crystal & symmetry & theory & remark & energy of formation [eV per atom] & experimental value \\
\hline
triclinic Li3Mn3AgO6 & No. 1 & PBE+U & - & -1.8 & - \\
orthorhombic MnFe7 & No. 65 & WC & doubtful: it includes the strain energy of another functional's geometry & 0.0 & - \\
CaSn3O4 & Cm & rev-vdW-DF2 & - & -1.7 & - \\
bixbyite lanthanum(III) oxide & - & GGA-PBEsol & - & -3.5 & La2O3 (A-type, P-3m1): formation enthalpy = -1793.7 kJ/mol (298 K) \\